With r²SCAN, we obtain for cubic K2FeO6I in Fm-3m, #225 (remark: not the ground state) a lattice parameter along the a axis of 7.847 Å.

With r²SCAN, we obtain for Cd2Zn3Se5 in R3m a lattice parameter along the a axis of 4.124 Å and a c-axis lattice parameter of 51.08 Å.

Calculations on triclinic Zr5TaAsN5 in P1, #1 (well-separated dopants) with r²SCAN yield a lattice parameter along the a axis of 6.526 Å, a lattice constant b of 6.805 Å, a c-axis lattice parameter of 9.000 Å and a minimum As–As separation of 3.554 Å.

Calculations on Re substituting for Mg in spinel MgV2O4 in Fd-3m (1 in 4) with r²SCAN (remark: not the ground state) yield a lattice parameter along the a axis of 8.452 Å, a mean distance between the dopant and its 4 nearest neighbours of 1.967 Å and a relative variation of the volume per atom of 1.938 %.